First-principles data

| crystal | symmetry | method | result |
|---|---|---|---|
| Ca8N5 | F-43m | r2SCAN | number of interstitial electrons per formula unit 0.54 |
| Cu3PO4F3 | R3 | r2SCAN | energy above hull (E_hull) 127 meV/atom; cohesive energy per atom 4.26 eV atom⁻¹; crystal density 3.60 g/cc |
| Ru2TiSc | P4/mmm | r2SCAN | average interband ε₂ between 800 and 2500 nm 10 |
| Sn4AlPd3La2 | P-4m2 | r2SCAN | V/N 22.9 Å^3/atom |